Simulation summary

Ag6CrSiO8 (I41/amd) by r²SCAN (remark: may be too low, without LO-TO splitting) → highest lattice vibrational frequency 926 1/cm
RbHoS2 (R-3m), at 300 kelvin by r²SCAN+rVV10 → third- to second-order force ratio F_3/F_2 in percent at classical thermal displacements 20, percentage contribution of four-phonon processes to the scattering of heat-carrying phonons 11, percentage contribution of tunneling to thermal conductivity 2